titanium (Ti) [No. 229] by AM05 -> near-Fermi-level density of states (DOS, window half-width ≈ 0.4 eV) 2.185 states/eV per atom
ordered InP$_{0.5}$Sb$_{0.5}$ [No. 6], neutral In-on-P antisite defect (site 2 of 3), calculated in a cell of 24 atoms by HSE06 -> calculated electronic gap between occupied and empty levels 0.000 eV
(100) Rb$_{2}$HOBr surface [No. 11], 13.1 Å thick film by r²SCAN -> surface energy γ 0.19 J m-2
barium metatantalate (BaTa$_{2}$O$_{6}$) [No. 123], neutral Ta vacancy, calculated in a cell of 36 atoms by HSE06 -> calculated max. energy gap near E$_{F}$ 1.450 eV, calculated electronic gap between occupied and empty levels 0.000 eV; vs experimental value: undoped BaTa2O6 (orthorhombic): band gap 4.1 eV
RuIn$_{2}$BiO$_{8}$ [No. 65], neutral Ru-on-In antisite defect, calculated in a cell of 24 atoms by r²SCAN (remark: doubtful: the cells may be in different spin or electronic states, so their differences needn't come from the stated change) -> total magnetization of the cell 6.972 μ_B, largest on-site spin moment 1.640 μ_B
KFeAgF6 [C2], neutral F vacancy (site 2 of 3), 27-atom cell, from the pure elements by HSE06 -> E$_{f}$ 1.85 eV
Ti5AlSn2 [I4/mcm], (100) surface, 10.5 Å film by r²SCAN -> electron work function 4.33 eV
hexagonal-diamond germanium [No. 194], substitutional Br, 1 out of 48 by LDA (remark: doubtful: it includes the strain energy of another functional's geometry) -> substitutional energy 1.78 eV
AgSnCrSe3 [Cmcm], (110) surface, 10.8 Å film by GGA-PBEsol -> electron work function 4.87 eV
NaMgAsO$_{4}$ [No. 82], substitutional Ge impurity at the As site, 1 out of 5 by Hartree-Fock (remark: doubtful: the run may have ended in a false, metastable or unconverged electronic or spin state) -> largest on-site spin moment 0.307 μ_B
(110) SrAuP surface [No. 198], 9.3 Å thick film by r²SCAN -> calculated energy gap 0.73 eV
Sr2PdAuIn4 [Amm2], (010) surface, 4.6 Å film by r²SCAN -> electron work function 3.32 eV